Computed values

When a surface Hf atom (bonded to 6 O, and to N of the adsorbate; 1.0 Å below the adsorbate-free surface's top heavy atom) beside reacted HfCp(NMe2)3 (turned into C11H24HfN3 (with H from the slab, on Hf and O)) on hydroxylated monoclinic HfO2(001), with 7.6 bridging OH per nm² (coverage 0.95 per nm²) is calculated with HSE06 ΔSCF on r2SCAN+rVV10 geometries (remark: its lab check passed, but had no case like this; its calibration, in a metal, may not carry over; other products may be lower; less sure for a transition metal in a compound), the Hf 4f7/2 binding energy (referenced to the vacuum level of the adsorbate-free surface, calibrated to one measured line) is 21.61 eV.